DFT results

* Ir(111) with one fcc-bound O atom per four top-layer Ir atoms (2×2 periodicity), surface O atom (bonded to Ir, and to C and Al of the adsorbate; 0.9 Å above the adsorbate-free surface's top heavy atom) beside reacted AlHMe2 (split into CH3Al (on Ir and O), H (on Ir) and CH3 (on O)), surface concentration Γ = 0.98 nm⁻²: r2SCAN+rVV10 (remark: other products may be lower) bonded O–Ir distance 2.15 Å, O–C(ads) bond length 1.42 Å, O–Al(ads) bond length 1.80 Å